[PBEsol on rescaled r2SCAN geometries] Cu (space group Fm-3m, cubic), cleavage fracture on a (111) plane decorated with In_Cu substitutional defects, In coverage 4.52 atoms nm⁻² or 1 per 4 primitive 1×1 cells, no net cell charge, cleavage through a 2.06 Å interlayer gap (remark: not checked against measurements): change in rigid work of separation per In atom relative to the pure crystal = -0.86 eV, σ_max of the rigid traction–separation curve (estimated at the r²SCAN peak position) = 19.5 GPa, relative shift of the maximum traction from the pure-crystal value, estimated at the opening of maximum traction in r2SCAN = -17.6 %